rhombohedral Mg2Pd3As (space group R-3m) | PBEsol | formation energy per atom -0.59 eV atom⁻¹
rhombohedral In4BN2Sb3 (space group R3m) | PET-OMat-S (machine-learned potential) | formation energy per atom 0.15 eV atom⁻¹
LiYSe2 (space group P-3m1) | PBEsol | formation energy per atom -1.69 eV atom⁻¹
hexagonal Mo3AsP2 (space group P-62c) | SCAN+rVV10 | formation energy per atom -0.51 eV atom⁻¹
orthorhombic Cs4Cu3Ag (space group Pmm2) | MACE-MPA-0 (machine-learned potential) | formation energy per atom 0.27 eV atom⁻¹
trigonal Zn2SeTe (space group P3m1) | GAM | formation energy per atom -0.41 eV atom⁻¹
rhombohedral Cd8S6SeTe (space group R3m) | PET-OMat-S (machine-learned potential) | formation energy per atom -0.60 eV atom⁻¹
cubic BSbO4 (space group F-43m) | MACE-MPA-0 (machine-learned potential) | formation energy per atom -1.54 eV atom⁻¹